Computed values

When gaseous Rh(CH3)3F3 is calculated with ωB97M-V//ωB97X-D3(BJ) (remark: a species has a lower, rearranged form), the energy of the quartet relative to the doublet is 76.0 kJ/mol.